Computed values

m-hafnium oxide, complex of a Ca substitutional on Hf and a Nb substitutional on Hf, charge -2, spin 1/2, about C1 symmetry, nucleus: Hf with 7 O at 2.04 to 2.24 Å, 3.59 Å from the atom with the most spin
functional: hybrid DFT (HSE06)
remark: hardly checked against measurements for such a metal; the isotropic part lacks core polarization
isotropic ¹⁷⁷Hf hyperfine coupling a: 5.22 MHz
axial ¹⁷⁷Hf hyperfine coupling b (A∥ = a + 2b): 0.25 MHz

α-quartz silica, complex of a Sn substitutional on Si and an interstitial Cu atom, charge 0, spin 1/2, about C1 symmetry, nucleus: O with 1 Si at 1.61 Å, 1 Cu at 1.97 Å and 1 Sn at 2.10 Å, 2.1 Å from the atom with the most spin
functional: hybrid DFT (HSE06)
remark: this charge is never the stable one
principal ¹⁷O hyperfine value (smallest in size): -15.0 MHz
principal ¹⁷O hyperfine value (middle in size): -15.1 MHz
principal ¹⁷O hyperfine value (largest in size): -19.8 MHz
core-polarization part of the isotropic ¹⁷O hyperfine coupling: 0.61 MHz